Simulation summary

According to optB88-vdW//rev-vdW-DF2, dissociation of adsorbed cyclo[C(CHCH)CHCHCHCHCH] into cyclo[C(CHCH)CCHCHCHCH]* and H* on Mo(321) (remark: not checked against measurements) has a reaction energy (each species adsorbed separately) of -0.09 eV.
According to optB88-vdW//rev-vdW-DF2, the dissociation of adsorbed HCOOH into adsorbed CHOH and O on W(110) (remark: not checked against measurements) has a reaction energy (each species adsorbed separately) of -1.18 eV.